DFT results

- Sb on Si's site near the interface of SiO2 on Si3N4, 1.3 Å into the amorphous SiO2 from interface 2, at a site bonded to 1 N + 3 O: DFT-r2SCAN (remark: one site in one model; shallow levels aren't counted) equilibrium charge state for EF = E_VBM of a-Si3N4 0.00 e, most stable charge state when EF lies at the CBM of a-Si3N4 -1 e